DFT results

According to ωB97X-D3(BJ), gaseous GaCl3(PMe3) (name: trichloro(trimethylphosphine)gallium) has a Ga(center)–Cl(ligand) distance of 2.168 Å, a R_Ga–P of 2.359 Å, a ∠Cl–Ga–Cl of 115 ° and a ∠Cl–Ga–P of 103 °.
According to RPBE//rev-vdW-DF2, the elementary step SiF2CH3* + * → CH3* + SiF2* on Si-terminated NbSi2(10-12) has a forward barrier Ea,fwd, referenced to the adsorbed reactant of 1.02 eV.
According to r²SCAN with spin–orbit coupling, yttrium ruthenium germanide (Y2Ru3Ge5) (space group Ibam) (geometry optimized at the r²SCAN level, axis convention c < a < b) has a vF (Fermi-surface average) of 3.59 ×10⁵ m/s.
According to r²SCAN + dilute-defect thermodynamics with r²SCAN vibrations, a native Co interstitial in cobalt disilicide (CoSi2) (space group Fm-3m) (most favourable hollow-site position identified, excluding dumbbell configurations) (remark: not checked against measurements; the vibrations may not be converged with the k-points) has a lg cd at thermal equilibrium, 400 °C, stoichiometric material, cd per lattice site of -6.4, a log₁₀ of the thermal-equilibrium defect concentration per lattice site at 400 °C for an 0.2 at.% Co excess of -2.5 and a log₁₀ of the thermal-equilibrium defect concentration per lattice site at 400 °C for an 0.2 at.% Si excess of -9.2.